Simulation summary

Task: estimate the ωB97X-D3(BJ) result for the gas-phase reaction HfI4 + Si(CH3)(OSiH3)3 → Hf(CH3)I3 + SiI(OSiH3)3 (second reactant: a molecular model of a methyl; surface modeled: a low-k organosilicate).
Answer: first reactant's reacting Hf–I bond length 2.64 Å, Mayer bond index for the Hf-I bond that reacts in the first reactant 1.26, first reactant's Hirshfeld charge on hafnium 0.39 e, R_Si–C (reacting bond in reactant 2) 1.84 Å, Si–C Mayer bond order in the second reactant (reacting bond) 1.22 and Hirshfeld charge of the reacting Si atom in the second reactant 0.57 e

Task: estimate the ωB97X-D3(BJ) result for the transition structure for the gas-phase addition of HfI4 to the OSiH2OSiH2OSiH2OSiH2 ring to form Hf(OSiH2OSiH2OSiH2OSiH2I)I3 (singlet path; second reactant: a molecular model of a siloxane ring of four Si; surface modeled: silica) (remark: another of the model's groups binds in the highest saddle, which may lie too low).
Answer: bond-breaking Hf···I distance 2.92 Å, breaking-bond Hf-I MBO 0.54, bond-breaking Si···O distance 1.83 Å, breaking-bond Si-O MBO 0.71, interatomic distance R(Hf-O) of the incipient bond 2.17 Å and Mayer bond index for the forming Hf-O bond 0.47

Q: What does ωB97X-D3(BJ) give for an intermediate of the gas-phase ligand exchange HfI4 + Al(CH3)2Cl → HfClI3 + Al(CH3)2I (singlet, with both the old and the new bonds)?
A: The length of the Hf–I bond that is cleaved in the reaction is 2.82 Å, the MBO of the Hf–I bond that breaks in the reaction is 0.75, the length of the Al–Cl bond that is cleaved in the reaction is 2.28 Å, the MBO of the Al–Cl bond that breaks in the reaction is 0.63, the Hf–Cl distance (bond formed in the reaction) is 2.58 Å and the Hf-Cl Mayer bond order (bond formed by the reaction) is 0.57.

Task: estimate the ωB97X-D3(BJ) result for the transition state of the gas-phase abstraction HfI4 + CH3 → HfI3 + CH3I (doublet path).
Answer: bond-breaking Hf···I distance 2.66 Å, breaking-bond Hf-I MBO 1.13, interatomic distance R(C-I) of the incipient bond 2.31 Å and Mayer bond index for the forming C-I bond 0.70

Task: estimate the ωB97X-D3(BJ) result for the gas-phase reaction HfI4 + SiH(OSiH3)3 → HfHI3 + SiI(OSiH3)3 (second reactant: a molecular model of a hydride; surface modeled: silica).
Answer: first reactant's reacting Hf–I bond length 2.64 Å, Mayer bond index for the Hf-I bond that reacts in the first reactant 1.26, first reactant's Hirshfeld charge on hafnium 0.39 e, R_Si–H (reacting bond in reactant 2) 1.47 Å, Si–H Mayer bond order in the second reactant (reacting bond) 0.97 and Hirshfeld charge of the reacting Si atom in the second reactant 0.56 e

Task: estimate the ωB97X-D3(BJ) result for the transition structure for the gas-phase addition of HfI4 to the CH2SiH2CH2SiH2 ring to form Hf(CH2SiH2CH2SiH2I)I3 (singlet path; second reactant: a molecular model of a carbosilane ring of two Si; surface modeled: a low-k organosilicate) (remark: another of the model's groups binds in the highest saddle, which may lie too low).
Answer: bond-breaking Hf···I distance 2.88 Å, breaking-bond Hf-I MBO 0.63, bond-breaking Si···C distance 2.18 Å, breaking-bond Si-C MBO 0.57, interatomic distance R(Hf-C) of the incipient bond 2.37 Å and Mayer bond index for the forming Hf-C bond 0.56

Q: What does ωB97X-D3(BJ) give for the transition state of the gas-phase reaction HfI4 + Si(OH)(OSiH3)3 → Hf(OH)I3 + SiI(OSiH3)3 (singlet path; second reactant: a molecular model of a lone silanol; surface modeled: silica) (remark: another of the model's groups binds in the highest saddle, which may lie too low)?
A: The bond-breaking Hf···I distance is 2.95 Å, the breaking-bond Hf-I MBO is 0.60, the bond-breaking Si···O distance is 1.76 Å, the breaking-bond Si-O MBO is 0.89, the interatomic distance R(Hf-O) of the incipient bond is 2.20 Å and the Mayer bond index for the forming Hf-O bond is 0.50.

Q: What does PBE0-D3(BJ) give for gaseous HfI4?
A: The R(Hf-I), central atom-ligand is 2.661 Å, the IAO charge on the central Hf is 0.80 e and the QTAIM atomic charge q(Hf) at the central atom is 2.05 e.

Q: What does ωB97X-D3(BJ) give for gaseous HfI2⁺ (doublet, cation of: hafnium diiodide)?
A: The Hf(center)–I(ligand) distance is 2.559 Å and the θ_I-Hf-I is 113 deg.

Q: What does ωB97X-D3(BJ) give for an intermediate in the gas-phase ligand metathesis HfI4 + BH3 → HfHI3 + BH2I (2S+1 = 1, both reactant-side and product-side bonds present)?
A: The length of the Hf–I bond that is cleaved in the reaction is 2.86 Å, the MBO of the Hf–I bond that breaks in the reaction is 0.60, the length of the B–H bond that is cleaved in the reaction is 1.24 Å, the MBO of the B–H bond that breaks in the reaction is 0.69, the Hf–H distance (bond formed in the reaction) is 2.14 Å and the Hf-H Mayer bond order (bond formed by the reaction) is 0.26.

Q: What does ωB97X-D3(BJ) give for the gas-phase reaction HfI4 + Si(NH2)4 → Hf(NH2)I3 + SiI(NH2)3 (second reactant: a molecular model of an amino group; surface modeled: silicon nitride)?
A: The first reactant's reacting Hf–I bond length is 2.64 Å, the Mayer bond index for the Hf-I bond that reacts in the first reactant is 1.26, the first reactant's Hirshfeld charge on hafnium is 0.39 e, the R_Si–N (reacting bond in reactant 2) is 1.72 Å, the Si–N Mayer bond order in the second reactant (reacting bond) is 1.18 and the silicon partial charge in reactant 2 (Hirshfeld scheme) is 0.46 e.

Task: estimate the ωB97X-D3(BJ) result for the gas-phase reaction HfI4 + Si(NH2)(OSiH3)3 → Hf(NH2)I3 + SiI(OSiH3)3 (second reactant: a molecular model of an amino group on oxide; surface modeled: silicon oxynitride).
Answer: first reactant's reacting Hf–I bond length 2.64 Å, Mayer bond index for the Hf-I bond that reacts in the first reactant 1.26, first reactant's Hirshfeld charge on hafnium 0.39 e, R_Si–N (reacting bond in reactant 2) 1.70 Å, Si–N Mayer bond order in the second reactant (reacting bond) 1.31 and Hirshfeld charge of the reacting Si atom in the second reactant 0.58 e